Computed values

aqueous cleavage of the Si-O bond of Si(OH)3-OB(OH)3⁻ (a cluster model of borosilicate glass) by HF with H3PO4, 1 M pre-complexed etchant, +3 explicit H2O, associative route / r²SCAN-D4/SMD//B3LYP-D4 (remark: this method missed its lab check; in ωB97M-V/SMD it lies below a neighboring minimum, so is no barrier from that side) / Gibbs energy of the second transition state relative to the separated reactants (H transfer, 25 °C) -3.9 kJ/mol
palladium monosilicide (PdSi) (space group Pnma, No. 62), freestanding nanowire (growth direction [001], diameter 0.93 nm), 28 atoms/cell, cell formula Pd14Si14, 300 K, I ∥ wire axis / r2SCAN (remark: not checked against measurements; partly reconstructed from the ideal cut) / ballistic conductance (Fermi level shifted by -0.2 eV) 1.88 G₀ / ballistic conductance (Fermi level shifted by -0.1 eV) 1.99 G₀ / ballistic conductance (Fermi level shifted by +0.1 eV) 1.92 G₀ / ballistic conductance (Fermi level shifted by +0.2 eV) 2.70 G₀
baddeleyite-type hafnia, O-site C neighboring Hf-site La, O site in a shell of 4 Hf, mean radius 2.20 Å, charge states -2 and -3 with net moments of 1 μB and 0 μB respectively, the -3 state being metastable / DD-r²SCAN (remark: the pair isn't bound at some charges; the host also self-traps holes; such values missed their lab check) / emission width at 0 K (hole capture at charge -3) 0.49 eV
aluminum nitride (AlN), Al-site Ga neighboring Al-site Zr, charge 0, spin 1/2, about Cs symmetry, nucleus: Al with 4 N at 1.87 to 1.92 Å, 3.0 Å from the atom with the most spin / r²SCAN on HSE06 geometries (remark: the isotropic part lacks core polarization) / isotropic ²⁷Al hyperfine coupling a 26.6 MHz / axial ²⁷Al hyperfine coupling b (A∥ = a + 2b) 0.47 MHz
a Ge dangling bond (backed by three O) near the interface of GeO2 on Ge(001), 3.7 Å into the amorphous GeO2 from interface 2, total charge 0, reaction: Ge-H + NH3 → Ge-NH2 + H2 / RPBE + transition-state theory with a kT/h prefactor (remark: one path at one site in one model; the bonds that change differ from those named; more than one step, with one saddle converged; not checked against measurements) / log10 of the zero-point-corrected forward rate per second (at 125 °C) -4.7 / log10 of the zero-point-corrected forward rate per second (at 400 °C) 2.7
initially bare Si0.5Ge0.5(100), with buckled dimers (p(2×2)), after adsorbing 8.2 Cl per nm², 1.23 nm² cell / r²SCAN+rVV10 (remark: a rebuilt layer, which a real surface needn't reach; one random arrangement of the alloy; this method missed its lab check on level shifts) / shift of the vacuum level from the unmodified surface (against the potential deep in the slab) 0.43 eV
ZnTe (F-43m) with I replacing 1.56% of the Te atoms (2.8×10²⁰ cm⁻³), ordered doping with neutral centers, lattice parameters constrained to undoped r2SCAN+rVV10 values, excluding spin-orbit coupling / TASK on r²SCAN geometries (remark: not checked against measurements) / number of free electrons per dopant 1
Ta(NtBu)(NEt2)3 adsorbed on bare Ti(0001), coverage 0.64 per nm², intact / r²SCAN+rVV10 (remark: the slab's magnetism is unchecked; the slab's magnetism is probably much exaggerated; at best metastable, as a reacted form is lower in r2SCAN+rVV10) / deformation energy of the surface 1.06 eV / deformation energy of the adsorbate 4.54 eV / interaction energy of the deformed adsorbate and surface -7.86 eV / nonlocal dispersion term of the adsorption energy -1.59 eV
SiH3CH3 adsorbate on RuSi(110) in the CsCl structure, terminated by both Ru and Si, carrying 13.4 preadsorbed O per nm², 0.97 nm² surface supercell / r²SCAN+rVV10//rev-vdW-DF2 (remark: the same calculation in rev-vdW-DF2 missed its lab check on clean surfaces; the surface itself rearranges; the layer rearranges into a lower form than its reference; it may split as it lands; may include a further rebuilding of the surface; it binds differently on the clean surface) / change in adsorption energy from the clean surface (positive if weaker) 1.53 eV
reaction Ni(CH2CHCH2)* → Ni* + CH2CHCH2* on Si-terminated NiSi2(111) precovered with 15.6 Ni per nm², 1.15 nm² surface supercell / optB88-vdW//rev-vdW-DF2 (remark: the same calculation in rev-vdW-DF2 missed its lab check on clean surfaces' barriers; the saddle has no imaginary mode on a rigid slab; DFT didn't follow the whole path) / activation barrier from the adsorbed reactant 1.20 eV / reverse activation barrier from the separately adsorbed products 0.60 eV
Al diffusion along the coincidence interface of Ru(0001) with Si-terminated 3C-SiC(111), coincidence-site match of 4:3 surface cells, θ = 30°, SiC strain 1.4%, 1.4% / RPBE (remark: the same calculation in r2SCAN missed its lab check; an idealized interface) / migration barrier of the pair of substitutional Al and a vacancy on Ru sites (along [2-1-10]) 1.74 eV / migration barrier of the pair of substitutional Al and a vacancy on Ru sites (along [01-10]) 1.74 eV
clean InAs(111)B(2×2) slab, reaction AsH2C(CH3)3(g) → AsHC(CH3)3* + H* (dissociative adsorption) at two atoms of one trimer (bare As and bare As), surface cell area 1.92 nm² / ωB97M-V//r²SCAN+rVV10 (remark: r2SCAN+rVV10 missed its lab check on barriers) / activation barrier (from the adsorbed state) 2.38 eV / transition-state energy (relative to the separated reactants) 1.84 eV / reverse barrier 2.32 eV / overall barrier (largest rise from any state to a later one) 2.38 eV
otherwise adsorbate-free In0.25Ga0.75N(10-10) surface, reaction Mg(C5H5)2(g) + NH2* → NH(MgC5H5)* + C5H6(g) (exchange with a surface group; the two bonds swap partners) at a surface Ga atom, with an H-terminated N neighbour, 1.39 nm² supercell / RPBE//r²SCAN+rVV10 (remark: not checked against measurements; a higher saddle may lie on the way; a lower path may exist; crowded by its periodic images; one random arrangement of the alloy; the saddle covers only a later part of the step; the saddle covers only part of the step) / reverse barrier (from the adsorbed products) 0.44 eV
formation of [Hf(C5H7O2)2(OH)2(H2O)] and H2O from [Hf(C5H7O2)(OH)3(H2O)] and C5H8O2 in aqueous solution, ligand, in any protonation state: acetylacetonate / PBE0-D3(BJ)/SMD//B3LYP-D4 with no outer waters (remark: not checked against measurements, and ωB97M-V/SMD's mean absolute error on binding constants is 9.3 log units) / log10 of the equilibrium constant at 25 °C 3.4
alpha-Al2O3 (space group R-3c), N on O's site next to Y on Al's site, in its lowest form at each charge / HSE06 (remark: the pair may not be bound; not checked against measurements) / transition level above valence band (0/-1) 3.28 eV / pressure coefficient of the transition level's height above the valence band (0/-1) 7 meV/GPa / pressure coefficient of the transition level's depth below the conduction band (0/-1) 44 meV/GPa
beta-gallium(III) oxide, O-site N neighboring Ga-site Si, defect charge 0, pair on 4-fold O and 4-fold Ga sites, point group Cs / PBEsol at r²SCAN's lattice / mean distance from Si to 3 O neighbours (for the defect's Si) 1.680 Å / bond length N-Si (at the defect) 1.718 Å
TaHF4 + BH3 → TaH2F3 + BH2F (gas-phase ligand exchange) / PW6B95-D3(BJ)//ωB97X-D3(BJ) (remark: not checked against measurements) / reaction enthalpy at 298 K 31.8 kJ/mol
reaction CH3CH(CH3)OH* → CH3CH(CH2)OH* + H* on Ir(111) precovered with 1.9 hfac per nm², 1.61 nm² cell, hfac: hexafluoroacetylacetonate / r²SCAN+rVV10//rev-vdW-DF2 (remark: the same calculation in rev-vdW-DF2 missed its lab check on clean surfaces' barriers; any barrier to entering the layer is left out) / energy of the transition state relative to the gas-phase reactant -0.79 eV
anatase titanium dioxide, Ti-site Cr, charge +2, spin 1, about Cs symmetry, nucleus: O with 1 Cr at 1.87 Å and 2 Ti at 2.00 to 2.01 Å, 1.87 Å from the atom with the most spin, mean of 2 alike / r²SCAN on HSE06 geometries (remark: a lower, rearranged state exists; the ground state is unsure) / quadrupole coupling eQVzz/h of ¹⁷O -3.27 MHz / net spin on the atom (in its Voronoi cell) 0.091 electrons
adsorbate-free Rh(111) surface, ordered monolayer of the carboxylic acid C7HF5O2 (R-COOH → RCOO* + ½ H2, R = pentafluorophenyl) / rev-vdW-DF2 (remark: not checked against measurements; a small difference, which magnifies errors) / reaction energy per added molecule (on going from 2.68 to 3.22 per nm², negative if favourable) -1.8 eV / reaction energy per added molecule (on going from 3.22 to 4.02 per nm², negative if favourable) -1.9 eV
W(CH3)6* on Si-terminated tetragonal WSi2(112) with I* preadsorbed at 4.8 nm⁻², 1.24 nm² surface supercell / rev-vdW-DF2 / net Bader charge on the adsorbate -0.02 e / work function change on adsorption 0.08 eV / highest harmonic wavenumber of the adsorbate 3048 cm-1
shorted metal-ferroelectric-metal structure of Pca2_1 Hf0.5Zr0.5O2(001) with Ti-terminated TiN(111) as top and bottom electrodes, 8 cation planes thick, ordered alloy, rock-salt TiN strained to fit the film, abrupt single-domain model, polarization counted from cubic fluorite, with La in place of all the outermost cations and 1/2 O removed for each outermost cation at its top interface, polarized away from the top interface / r²SCAN+rVV10 (remark: not checked against measurements; the film became distorted at an interface; the reference film became distorted at an interface) / shift of the top interface's electron barrier from the stoichiometric interface's 0.86 eV
gas-phase conversion of Ti(CH3)Cl3 to Ti(CH3)(OOH)Cl2 via protonolysis by H2O2 with release of HCl / PW6B95-D3(BJ)//ωB97X-D3(BJ) (remark: the same calculation in ωB97M-V missed its lab check on transition metals' reaction enthalpies) / reaction enthalpy at 298 K 1.5 kJ/mol
otherwise H-terminated Ge(001)-(2×1), reaction SiH2CH3* + H* → SiH2* + CH4(g) (elimination from an adsorbed fragment; the group's CH3 leaves with the other site's H) at the two atoms of one dimer (Ge-SiH2CH3 and Ge-H), surface cell area 2.56 nm² / transition-state theory on ωB97M-V//r²SCAN+rVV10 (remark: not checked against measurements) / log10 of the rate constant of crossing the barrier in s⁻¹ (from the start of the path, 300 °C) -11.3 / log10 of the rate constant of crossing the barrier in s⁻¹ (from the start of the path, 400 °C) -7.7 / log10 of the rate constant of crossing the barrier in s⁻¹ (from the start of the path, 500 °C) -5.1